{"formula": "beta-MgMoO4", "case": "Pb replacing Mo (site 1 of 2), 1 of 4 replaced", "xc": "DFT (PBEsol)", "net μ_spin per cell [Bohr magnetons]": 2, "maximum spin magnetic moment on a single atom [Bohr magnetons]": 0.638}
{"formula": "BaMg2S3", "sg": "No. 71", "case": "neutral Ba vacancy, 30-atom supercell", "xc": "r2SCAN meta-GGA", "remark": "doubtful", "net μ_spin per cell [Bohr magnetons]": 1.926}
{"formula": "Ra2YOsO6", "sg": "I4/mmm", "case": "neutral Ra vacancy, 40-atom cell", "xc": "r2SCAN meta-GGA", "remark": "not the ground state", "net μ_spin per cell [Bohr magnetons]": 10, "maximum spin magnetic moment on a single atom [Bohr magnetons]": 1.317}
{"formula": "rutile TiO2", "sg": "No. 136", "case": "Ir replacing Ti, 1 of 8 replaced", "xc": "EV93", "net μ_spin per cell [Bohr magnetons]": 0.987, "maximum spin magnetic moment on a single atom [Bohr magnetons]": 0.607}
{"formula": "K2H2MnOF5", "sg": "No. 11", "case": "N replacing O, 1 of 4 replaced", "xc": "r²SCAN+rVV10", "remark": "not the ground state", "net μ_spin per cell [Bohr magnetons]": 17, "maximum spin magnetic moment on a single atom [Bohr magnetons]": 3.430}
{"formula": "roquesite (CuInS2)", "case": "Ta replacing Cu, 1 of 8 replaced", "xc": "r2SCAN meta-GGA", "remark": "doubtful: the moment doesn't fit the electron count, so bands are partly filled on this k-mesh", "net μ_spin per cell [Bohr magnetons]": 1.037, "maximum spin magnetic moment on a single atom [Bohr magnetons]": 0.586}
{"formula": "ordered KTa0.5Nb0.5O3", "sg": "No. 107", "case": "Hf replacing Nb, 1 of 4 replaced", "xc": "HSE06 hybrid DFT", "remark": "doubtful", "net μ_spin per cell [Bohr magnetons]": 0.000, "maximum spin magnetic moment on a single atom [Bohr magnetons]": 0.028}
{"formula": "zinc-blende BP", "case": "Fe replacing B, 1 of 27 replaced", "xc": "r²SCAN-L", "net μ_spin per cell [Bohr magnetons]": 0.998, "maximum spin magnetic moment on a single atom [Bohr magnetons]": 0.795}